At the r2SCAN-D4//ωB97X-D3(BJ) level, SeOF⁺ formation from gas-phase SeO2F (e⁻ + SeO2F → SeOF⁺ + O + 2e⁻) (remark: not checked against measurements) shows a thermochemical threshold energy at 0 K of 12.67 eV.
At the HSE level, In-site W with added H close to the a-Al2O3/a-In3GaZn2O8 interface (d_int = 6.5 Å (in a-In3GaZn2O8, from interface #1)) (remark: one site in one model; this method missed its lab check) shows an isotropic W-183 hyperfine coupling of the atom with the most spin (charge state +3) of -150.6 MHz.
According to transition-state theory on optB88-vdW//r2SCAN+rVV10, the reaction Hf(OtBu)4 → Hf(OtBu)3* + OtBu* (Hf(OtBu)4 = tetrakis(tert-butoxo)hafnium) at a full inhibitor layer of butylphosphonic acid (bound by BuPO3H2 → PC4H10O3* + ½ H2; 5.7 per nm²), less one molecule per cell, on clean ruthenium (0001) surface (lateral cell area 1.57 nm², under 10 Pa of gas) (remark: not checked against measurements; a surface atom is drawn up, over an unknown barrier; from a constrained structure, not a true saddle; the final products' energy is unknown; the reference layer relaxed to a lower form; with estimated vibrations) has a log10 of the net rate per site in s⁻¹, ignoring competing reactions (150 °C) of -83.1, a log10 of the net rate per site in s⁻¹, ignoring competing reactions (250 °C) of -68.3 and a log10 of the net rate per site in s⁻¹, ignoring competing reactions (350 °C) of -58.1.
At the HSE level, Cu in an interstitial position (Cu_i) in zinc blende AlP (F-43m) (q = +1) shows a distance from Cu to P (the 4 nearest P) of 2.39 Å, a stretching force constant between Cu and P (the 4 nearest P) of 2.7 eV/Å², a distance from Cu to Al (the 6 nearest Al) of 2.79 Å and a stretching force constant between Cu and Al (the 6 nearest Al) of 1.1 eV/Å².
According to ωB97M-V/C-PCM//B3LYP-D4, the H3PO4-aided B-O hydrolysis step in the aqueous etching of borosilicate glass (cluster model B(OH)F-OSi(OH)3) (1 M etchant, 3 more waters treated explicitly, associative channel) (remark: this method missed its lab check; the change with temperature is unreliable) has a log10 of the Eyring rate per bond in s⁻¹ (80 °C, 1 mol/L of etchant) of 2.9 and a log10 of the Eyring rate per bond in s⁻¹ (160 °C, 1 mol/L of etchant) of 2.5.
At the HSE06 ΔSCF on r2SCAN+rVV10 geometries level, a C atom (in C3H10N, which has no bond to the surface; bonded to 3 H and C) of reacted HNEtMe (turned into C3H10N (with H from the slab, with no bond to the surface)) on OH-terminated amorphous SiO2 (4.1 OH nm⁻²) (coverage 0.69 × 10¹⁴ cm⁻²) (remark: not checked against measurements; one small patch, and a learned potential made the glass; the surface is metastable, as it has a lower form; other products may be lower) shows a core-level C 1s binding-energy shift (relative to C bonded to 3 H and C in gaseous HNEtMe) of 0.33 eV.
According to HSE, vacant O site near the boundary between non-crystalline HfO2 and non-crystalline In2O3 (depth 2.4 Å from interface 1 into amorphous In2O3, site bonded to 4 In, EF at VBM(a-In2O3), relative to gas-phase O2 molecules) (remark: one site in one model; not converged with the cell's size; a lower structure may be missing; not checked against measurements) has a formation energy (charge +2) of -2.24 eV.
At the LAK on r2SCAN geometries level, a Ga atom (bonded to 4 O; 3.27 Å from the defect) at an O vacancy holding one H (charge +1; as H on metal; the missing O was bonded to 2 Ga and 1 Zn; nearest metals Ga at 1.8 Å, Ga at 2.0 Å, Zn at 2.7 Å, Zn at 2.9 Å and Zn at 3.2 Å) in InGaZnO4 quenched into the amorphous state at 3 K ps⁻¹ (remark: such values missed their lab check; a learned potential made the glass) shows a quadrupole coupling C_Q of ⁷¹Ga of 14.7 MHz.
At the HSE06-D3//r2SCAN+rVV10 level, acetic acid adsorbed on fluorinated bixbyite In2O3(111), with 3.4 bridging F per nm² (coverage 0.56 per nm², intact) (remark: not checked against measurements) shows an adsorption energy (negative if bound) of -1.52 eV.
At the DFT-LDA level, double-layer WSSe with AbA BcB stacking order and S-terminated outer surfaces (planes S, W, Se, Se, W, S) (atomic planes listed from the bottom, A/B/C for anions and a/b/c for cations) (remark: not checked against measurements) shows an interlayer spacing between the facing atomic planes of 3.136 Å, an electrostatic potential step (vacuum above minus below) of -49.1 mV, an interlayer shear mode of rigid layers of 16.7 cm-1, an interlayer breathing mode of rigid layers of 26.4 cm-1, a splitting of the top two valence bands at K of 64 meV and a mean electrostatic potential at the upper layer's atoms minus the lower's of -46.0 mV.
According to RPBE//r2SCAN+rVV10, Br/Ag(100) with 9.0 Br atoms nm⁻² adsorbed on the originally clean surface (simulation cell with a 1.33 nm² cross-section parallel to the surface) (remark: a rebuilt layer, which a real surface needn't reach; r2SCAN+rVV10 missed its lab check on level shifts) has a work function of 5.81 eV and a change in work function from the unmodified surface of 1.76 eV.
At the a collision-limit estimate on r2SCAN-D4//PBE0-D3(BJ) level, the gas-phase reaction BiMe2(NH2) → BiMe2 + NH2 (remark: not checked against measurements) shows a log10 of an upper bound on the high-pressure rate constant in s⁻¹ (200 °C) of -6.7, a log10 of an upper bound on the high-pressure rate constant in s⁻¹ (300 °C) of -2.5 and a log10 of an upper bound on the high-pressure rate constant in s⁻¹ (400 °C) of 0.4.
At the DD-PBE0 on HSE06 geometries level, B in an interstitial position (B_i) in monoclinic HfO2 (P2_1/c) (charge +2, spin 1/2, about C1 symmetry, nucleus: O with 1 B at 1.44 Å and 3 Hf at 2.15 to 2.26 Å, 1.44 Å from the atom with the most spin) (remark: this charge is never the stable one) shows an isotropic ¹⁷O hyperfine coupling a of -33.7 MHz, an axial ¹⁷O hyperfine coupling b (A∥ = a + 2b) of -10.8 MHz, a quadrupole coupling eQVzz/h of ¹⁷O of -2.93 MHz and a net spin on the atom (in its Voronoi cell) of 0.066 electrons.
According to a collision-limit estimate on CCSD(T)//PBE0-D3(BJ), the gas-phase reaction InCl2(OPh) → InCl2 + OPh (remark: not checked against measurements) has a log10 of an upper bound on the high-pressure rate constant in s⁻¹ (200 °C) of -5.7, a log10 of an upper bound on the high-pressure rate constant in s⁻¹ (300 °C) of -1.4 and a log10 of an upper bound on the high-pressure rate constant in s⁻¹ (400 °C) of 1.7.
At the r2SCAN+rVV10 level, aluminum-doped Hf0.5Zr0.5O2, monoclinic P21/c polymorph, 6.25% cation-site substitution, 1.56% of O sites vacant as compensation (epitaxially strained to the (111) plane of the polar phase at +2% biaxial strain, in its own lowest-energy orientation, single Hf15Zr15Al2O63 SQS) shows a mean Bader charge of Al of 2.59 e, a mean Bader charge of Hf of 2.71 e, a mean Bader charge of Zr of 2.68 e and a mean Bader charge of O of -1.37 e.
At the r²SCAN level, an O atom (bonded to 3 Ga; 2.59 Å from the defect) at an O vacancy holding two H (charge +2; as one H on metal and a hydroxyl; the missing O was bonded to 2 Ga and 1 Zn; nearest metals Ga at 1.9 Å, Ga at 2.0 Å, Zn at 2.9 Å, Ga at 3.3 Å and Ga at 3.3 Å) in amorphous In-Ga-Zn oxide (In:Ga:Zn = 1:3:2) (remark: such values missed their lab check; a learned potential made the glass) shows a quadrupole coupling C_Q of ¹⁷O of 5.03 MHz and a field-gradient asymmetry η of 0.41.